Simulation summary

Q: What does r²SCAN give for tricobalt nitride (P6322, no. 182)?
A: The density of states N(E) averaged over approximately E_F ± 0.4 eV is 0.995 states/eV per atom, the spin polarization P close to the Fermi level is -66.63 % and the largest single-site spin moment (m_max) is 1.309 Bohr magnetons.

Q: What does HSE give for manganese aluminum (Pm-3m, no. 221)?
A: The density of states N(E) averaged over approximately E_F ± 0.4 eV is 0.322 states/eV per atom, the spin polarization P close to the Fermi level is -46.74 % and the largest single-site spin moment (m_max) is 3.732 Bohr magnetons.
When MnAl (τ, P4/mmm) is measured, the ordered moment is 1.94 μB (for Mn).

Task: estimate the GGA-PBEsol result for a neutral Ta vacancy in Ta3W (R-3m) (32-atom cell).
Answer: density of states N(E) averaged over approximately E_F ± 0.4 eV 1.018 states/eV per atom

Task: estimate the HSE result for Fe5AgGe2 (Pn-3m) (far pair).
Answer: density of states N(E) averaged over approximately E_F ± 0.4 eV 0.420 states/eV per atom, spin polarization P close to the Fermi level -54.04 %, net magnetic moment of the simulation cell (spin only) 29.28 Bohr magnetons and largest single-site spin moment (m_max) 3.064 Bohr magnetons